We ran r2SCAN on rhombohedral Ca$_2$Sc$_8$Pt$_9$ [No. 166] and found that its magnetic moment is 0.00 μ_B/atom.
When rhombohedral Zr$_3$WOs$_3$ [No. 148] is calculated with r2SCAN, the magnetic moment is 0.00 μ_B/atom.
When hexagonal Ge$_3$Si$_3$N$_8$ [No. 174] is calculated with HSE06, the magnetic moment is 0.00 μ_B/atom.
We ran r2SCAN on BeGaAlGeN4 [Pc] and found that its magnetic moment is 0.00 μ_B/atom.
When Ti2TaO2N [Pm] is calculated with r2SCAN, the magnetic moment is 0.00 μ_B/atom.
When monoclinic Li$_2$GaAlTe$_2$Se$_2$ [No. 7] is calculated with HSE06+D3, the magnetic moment is 0.00 μ_B/atom.
When rhombohedral Sc$_2$NH$_2$ [No. 166] is calculated with vdW-DF-cx, the magnetic moment is 0.00 μ_B/atom.
When orthorhombic CdZnO$_2$ [No. 33] is calculated with r²SCAN+rVV10, the magnetic moment is 0.00 μ_B/atom.
When monoclinic CsSc$_3$Nb$_2$W$_2$O$_{16}$ [No. 13] is calculated with HSE06, the magnetic moment is 0.00 μ_B/atom.
We ran r²SCAN+rVV10 on Cs4Na3CaSbTe3 [P4/nmm] and found that its magnetic moment is 0.00 μ_B/atom.
When monoclinic ZnGa$_2$Se$_2$S$_2$ [No. 5] is calculated with r²SCAN+rVV10, the magnetic moment is 0.00 μ_B/atom.
When Hf5Re3Hg3 [P4/mmm] is calculated with r2SCAN, the magnetic moment is 0.00 μ_B/atom.
When inverse spinel magnesium gallium oxide [No. 74] is calculated with r2SCAN, the magnetic moment is 0.00 μ_B/atom.
When trigonal Ba$_2$La$_2$O$_5$ [No. 164] is calculated with r²SCAN+rVV10, the magnetic moment is 0.00 μ_B/atom.
When orthorhombic elemental silver [No. 47] is calculated with r²SCAN+rVV10, the magnetic moment is 0.00 μ_B/atom.
We ran r2SCAN on trigonal thallium iridate [No. 152] and found that its magnetic moment is 0.14 μ_B/atom.